Simulation summary

Within r2SCAN ΔSCF on r2SCAN+rVV10 geometries, a Hf atom (in C13H17HfO; bonded to O and 10 C, and to O of the surface) of reacted Hf(MeCp)2Me(OMe) (split into C13H17HfO (on O) and CH3 (on Ru)) on Ru(0001)-(2×2) with 0.25 ML of O in hcp sites (surface concentration Γ = 0.57 nm⁻²) (remark: not checked against measurements; other products may be lower; less sure for a transition metal in a compound) is found to have a core-level Hf 4f7/2 binding-energy shift (relative to Hf bonded to O and 11 C in gaseous Hf(MeCp)2Me(OMe), after adding the adsorbate-free surface's work function) of 0.49 eV, an initial-state part of the Hf 4f7/2 shift (relative to Hf bonded to O and 11 C in gaseous Hf(MeCp)2Me(OMe), after adding the adsorbate-free surface's work function) of 2.15 eV and a final-state (screening) part of the Hf 4f7/2 shift (relative to Hf bonded to O and 11 C in gaseous Hf(MeCp)2Me(OMe), after adding the adsorbate-free surface's work function) of -1.66 eV.

Within r2SCAN ΔSCF on r2SCAN+rVV10 geometries, a surface Hf atom (bonded to 6 O, and to O of the adsorbate; 3.0 Å below the adsorbate-free surface's top heavy atom) beside the adsorbed product of the step O-AlMe2* + H2O → O-AlMe(OH)* + CH4 (earlier: AlMe3 monomer binds at O-H and loses Me as CH4) on HfO2 (amorphous, 6.7 surface OH per nm²) (surface concentration Γ = 0.84 nm⁻²) (remark: its lab check passed, but had no case like this; one small patch, and a learned potential made the glass; the product may have lower forms; less sure for a transition metal in a compound) is found to have a XPS chemical shift of Hf 4f7/2 from the substrate component of 0.49 eV, a Hf 4f7/2 core-level shift excluding final-state screening, relative to the same line of the substrate of 0.33 eV and a final-state component of the Hf 4f7/2 CLS (referenced to the substrate line) of 0.16 eV.

A Hf atom (bonded to 4 N, and to 2 O of the surface) of intact adsorbed Hf(NMe2)4 on (0001) face of wurtzite-structure ZnO after hydroxylation, carrying 5.6 OH bridges per nm² (surface concentration Γ = 0.92 nm⁻²) was studied in HSE06 ΔSCF on r2SCAN+rVV10 geometries (remark: not checked against measurements; the slab has an unscreened polarization field; a bond of the surface opens; less sure for a transition metal in a compound), where its change in hafnium 4f7/2 binding energy from Hf bound to 4 N in tetrakis(dimethylamino)hafnium gas equals -1.69 eV.

A Hf atom (bonded to 4 I, and to 2 O of the surface) of intact adsorbed HfI4 on clean monoclinic ZrO2(-111) slab (surface concentration Γ = 0.75 nm⁻²) was studied in r2SCAN ΔSCF on r2SCAN+rVV10 geometries (remark: not checked against measurements; less sure for a transition metal in a compound), where its Hf 4f7/2 chemical shift referenced to the hafnium atom bonded to 4 I in the free HfI4 molecule equals -1.64 eV, its Hf 4f7/2 binding-energy shift excluding final-state relaxation, relative to Hf coordinated to 4 I in gaseous HfI4 equals -0.78 eV and its Hf 4f7/2 BE shift due to final-state effects, referenced to Hf with 4 bonded I neighbors in HfI4 vapor equals -0.86 eV.

A Hf atom (bonded to 4 I, and to O of the surface) of intact adsorbed HfI4 on amorphous Si2N2O surface with NH2, OH and NH densities of 1.7, 3.4 and 3.4 nm⁻², respectively (surface concentration Γ = 0.85 nm⁻²) was studied in HSE06 ΔSCF on r2SCAN+rVV10 geometries (remark: not checked against measurements; one small patch, and a learned potential made the glass; the surface is metastable, as it has a lower form; a bond of the surface opens; less sure for a transition metal in a compound), where its Hf 4f7/2 chemical shift referenced to the hafnium atom bonded to 4 I in the free HfI4 molecule equals -2.22 eV.

A Hf atom (in C4H13HfN2O; bonded to O and 2 N, and to 2 O of the surface) of the adsorbed product of the step O-Hf(NMe2)3* + H2O → O-Hf(NMe2)2(OH)* + HNMe2 (earlier: Hf(NMe2)4 binds at O-H and loses NMe2 as HNMe2) on InGaZnO4 (amorphous, 6.9 surface OH per nm²) (surface concentration Γ = 0.86 nm⁻²) was studied in PBEsol ΔSCF on r2SCAN+rVV10 geometries (remark: not checked against measurements; one small patch, and a learned potential made the glass; the surface is metastable, as it has a lower form; the product may have lower forms; less sure for a transition metal in a compound), where its change in hafnium 4f7/2 binding energy from Hf bound to 4 N in tetrakis(dimethylamino)hafnium gas equals 0.40 eV.

Within PBEsol ΔSCF on r2SCAN+rVV10 geometries, a Hf atom (bonded to 4 Br, and to 4 O of the surface) of intact adsorbed HfBr4 on hydroxylated (001) face of anatase-phase TiO2 bearing 4.7 terminal OH groups per square nanometer (surface concentration Γ = 0.78 nm⁻²) (remark: not checked against measurements; the real surface's full reconstruction is left out; less sure for a transition metal in a compound) is found to have a Hf 4f7/2 chemical shift referenced to the hafnium atom bonded to 4 Br in the free HfBr4 molecule of -1.57 eV.

Within PBEsol ΔSCF on r2SCAN+rVV10 geometries, a Hf atom (bonded to 4 Cl, and to 2 O of the surface) of intact adsorbed HfCl4 on amorphous Ta2O5 with 4.7 OH per nm² (coverage 0.79 per nm²) (remark: not checked against measurements; one small patch, and a learned potential made the glass; the surface is metastable, as it has a lower form; less sure for a transition metal in a compound) is found to have a Hf 4f7/2 chemical shift referenced to the hafnium atom bonded to 4 Cl in the free HfCl4 molecule of -2.54 eV.

Within RPBE ΔSCF on r2SCAN+rVV10 geometries, a Hf atom (bonded to 3 N and C, and to 3 Co and Si of the surface) of intact adsorbed HfCp(NMe2)3 on bare CoSi2(111), ending in a Si-Co-Si trilayer (coverage 0.91 per nm²) (remark: not checked against measurements; partly dissociated, with a bond stretched by over 18%; less sure for a transition metal in a compound) is found to have a core-level Hf 4f7/2 binding-energy shift (relative to Hf bonded to 3 N and 5 C in gaseous HfCp(NMe2)3, after adding the adsorbate-free surface's work function) of 0.63 eV.

Within PBEsol ΔSCF on r2SCAN+rVV10 geometries, a Hf atom (in C9H24HfN3; bonded to 3 N, and to 2 O of the surface) of reacted Hf(NEtMe)4 (split into C9H24HfN3 (on Mo and O) and C3H8N (on Mo)) on Mo(110), with half a layer of O in threefold hollows (2×1) (coverage 0.55 per nm²) (remark: not checked against measurements; other products may be lower; less sure for a transition metal in a compound) is found to have a core-level Hf 4f7/2 binding-energy shift (relative to Hf bonded to 4 N in gaseous Hf(NEtMe)4, after adding the adsorbate-free surface's work function) of 0.60 eV.